First-principles data

formula, space group, method, result
ErWO4Cl, C2/m, DFT (r2SCAN), field gradient Vzz (W) 18.1 ×10²¹ V/m²; field gradient's asymmetry (W) 0.22; field gradient Vzz (Cl) 4.05 ×10²¹ V/m²; field gradient's asymmetry (Cl) 0.44; quadrupole coupling size (Cl) 8.01 MHz; highest NQR line (Cl) 4.13 MHz
orthorhombic TiMo3, "Immm, orthorhombic", DFT (r2SCAN), field gradient Vzz (Ti) -0.51 ×10²¹ V/m²; field gradient's asymmetry (Ti) 0.29; quadrupole coupling size (Ti) 3.05 MHz; highest NQR line (Ti) 0.648 MHz
trigonal HgGaPaBr6, "P-31c, trigonal", r2SCAN+rVV10, field gradient Vzz (Ga) 0.168 ×10²¹ V/m²; field gradient's asymmetry (Ga) 0.00; quadrupole coupling size (Ga) 0.696 MHz; highest NQR line (Ga) 0.348 MHz; field gradient Vzz (Pa) 2.42 ×10²¹ V/m²; field gradient's asymmetry (Pa) 0.00
monoclinic Zr6RuIr5, "P2/m, monoclinic", DFT (r2SCAN), field gradient Vzz (Ru) 5.00 ×10²¹ V/m²; field gradient's asymmetry (Ru) 0.69; quadrupole coupling size (Ru) 55.6 MHz; highest NQR line (Ru) 15.5 MHz
Rb2ZnSnTe4, I-42m, r2SCAN+rVV10, field gradient Vzz (Rb) 4.80 ×10²¹ V/m²; field gradient's asymmetry (Rb) 0.14; quadrupole coupling size (Rb) 15.5 MHz; highest NQR line (Rb) 7.77 MHz; field gradient Vzz (Zn) -0.74 ×10²¹ V/m²; field gradient's asymmetry (Zn) 0.00
danburite (CaSi2B2O8), -, DFT (r2SCAN), field gradient Vzz (Ca) 1.25 ×10²¹ V/m²; field gradient's asymmetry (Ca) 0.65; quadrupole coupling size (Ca) 1.23 MHz; highest NQR line (Ca) 0.252 MHz; field gradient Vzz (Si) 1.01 ×10²¹ V/m²; field gradient's asymmetry (Si) 0.72
Cs3Cu3P2, R-3m, r2SCAN+rVV10, field gradient Vzz (Cu) -10.9 ×10²¹ V/m²; field gradient's asymmetry (Cu) 0.09; quadrupole coupling size (Cu) 57.9 MHz; highest NQR line (Cu) 29.0 MHz; field gradient Vzz (P) -0.021 ×10²¹ V/m²; field gradient's asymmetry (P) 0.00
Sr6YMn(BO3)6, P-1, r2SCAN+U, field gradient Vzz (Y) 4.27 ×10²¹ V/m²; field gradient's asymmetry (Y) 0.88; field gradient Vzz (Mn) -5.66 ×10²¹ V/m²; field gradient's asymmetry (Mn) 0.24; quadrupole coupling size (Mn) 45.2 MHz; highest NQR line (Mn) 13.4 MHz
orthorhombic BaSrAl4O8, "Imm2, orthorhombic", DFT (r2SCAN), field gradient Vzz (Ba) -11.1 ×10²¹ V/m²; field gradient's asymmetry (Ba) 0.36; quadrupole coupling size (Ba) 63.6 MHz; highest NQR line (Ba) 32.5 MHz; field gradient Vzz (Sr) 4.64 ×10²¹ V/m²; field gradient's asymmetry (Sr) 0.88
monoclinic C28H24N2O2S, "C2, monoclinic", r2SCAN+rVV10, field gradient Vzz (O) -14.9 ×10²¹ V/m²; field gradient's asymmetry (O) 0.16; quadrupole coupling size (O) 9.25 MHz; highest NQR line (O) 2.76 MHz; field gradient Vzz (N) -9.62 ×10²¹ V/m²; field gradient's asymmetry (N) 0.05
monoclinic Y2MoCoSi2C, "Cm, monoclinic", DFT (r2SCAN), field gradient Vzz (Mo) 8.89 ×10²¹ V/m²; field gradient's asymmetry (Mo) 0.93; quadrupole coupling size (Mo) 4.73 MHz; highest NQR line (Mo) 1.26 MHz; field gradient Vzz (Co) -2.28 ×10²¹ V/m²; field gradient's asymmetry (Co) 0.89
C8H12F6N3P, P-1, r2SCAN+rVV10, field gradient Vzz (P) -0.154 ×10²¹ V/m²; field gradient's asymmetry (P) 0.18